Calculated properties

## amorphous In-Ga-O with In:Ga = 1:2, Ga atom (bonded to 4 O at 1.82 to 1.96 Å), non-defective cell, melt-quench realization 8
r²SCAN results
remark: such values missed their lab check; a learned potential made the glass
⁷¹Ga quadrupolar coupling constant C_Q: 25.0 MHz
quadrupolar asymmetry parameter η$_{Q}$: 0.59

## amorphous In-Ga oxide (In:Ga = 1:5), Ga atom (bonded to 5 O; to 4 O without the defect; 2.32 Å from the defect) at interstitial H (charge -1; as a hydroxyl; nearest metals Ga at 2.3 Å, Ga at 2.5 Å, Ga at 2.6 Å, Ga at 2.7 Å and Ga at 2.9 Å)
LAK on r2SCAN geometries results
remark: such values missed their lab check; a learned potential made the glass; metals trap two of the electrons, and in HSE06 such forms are almost never as stable as charge +1; includes a lasting rearrangement of the glass
⁷¹Ga quadrupolar coupling constant C_Q: 8.4 MHz

## amorphous In-Ga-O with In:Ga = 1:1, Ga atom (bonded to 5 O; to 4 O without the defect; 3.60 Å from the defect) at an O vacancy holding one H (charge -1; as H on metal; the missing O was bonded to 3 In and 1 Ga; nearest metals Ga at 1.5 Å, In at 2.4 Å, In at 2.4 Å, In at 2.5 Å and Ga at 3.6 Å)
r²SCAN results
remark: such values missed their lab check; a learned potential made the glass; it may ionize in a larger cell; metals trap two of the electrons, and in HSE06 such forms are almost never as stable as charge +1
⁷¹Ga quadrupolar coupling constant C_Q: 11.5 MHz
quadrupolar asymmetry parameter η$_{Q}$: 0.47

## amorphous Ga-Zn-O with Ga:Zn = 1:1, Ga atom (bonded to 3 O; to 4 O without the defect; 1.34 Å from the defect) at an O vacancy with one H 3.9 Å away (charge -1; as H on metal; the missing O was bonded to 3 Ga; the metals nearest to the vacant site are Ga at 1.3 Å, Ga at 1.5 Å, Zn at 1.8 Å, Zn at 3.2 Å and Zn at 3.3 Å)
LAK on r2SCAN geometries results
remark: such values missed their lab check; a learned potential made the glass; metals trap two of the electrons
⁷¹Ga quadrupolar coupling constant C_Q: 18.2 MHz